Computed values

bismuth telluride chloride (P63mc, hexagonal), 2D sheet, number of layers: 1 by LDA (remark: doubtful) => directionally averaged hole effective mass (harmonic mean) 0.435 mₑ
ZrRb2Cl4Br2 (C2/m, monoclinic), indium substitutional on zirconium (In_Zr), 1/4 substitution by MS-B86bl => highest spin moment of any atom 0.122 Bohr magnetons
Co2FeMnAs2 (Pmc21, orthorhombic) by PBEsol+SOC => net spin moment 0.93 μB per atom
Ti2GeO6 (P42/mnm, tetragonal) by LDA (remark: doubtful: it includes the strain energy of another functional's geometry) => formation enthalpy -2.91 eV/atom
NiZn2Li3Na3O6 (P31m, trigonal) by TASK => DOS near EF (about ±0.4 eV) 0.186 states/eV per atom, spin polarisation near the Fermi level -100 %, highest spin moment of any atom 1.582 Bohr magnetons
Pt5ScSi (P4/mmm, tetragonal), neutral interstitial platinum (Pt_i), periodic cell with 28 atoms by r²SCAN => DOS near EF (about ±0.4 eV) 0.389 states/eV per atom
Ti2ZrN4 (Cmcm, orthorhombic) by GFN1-xTB (tight binding) => atomic volume 9.2 Å3/atom
Zn5AgPd4 (P4/mmm, tetragonal), magnesium substitutional on silver (Mg_Ag), 1/4 substitution by PET-OMat-S (machine-learned potential) => substitution energy -0.09 eV